Task: estimate the PBEsol result for hexagonal Zr₆FeTe₂ (space group #189).
Answer: DOS within ~0.2 eV of EF 0.816 states/eV per atom

Task: estimate the PBE result for HfVO4 (space group R-3m).
Answer: DOS within ~0.2 eV of EF 0.476 states/eV per atom, near-EF spin polarization 100 % and maximum local spin moment 1.094 Bohr magnetons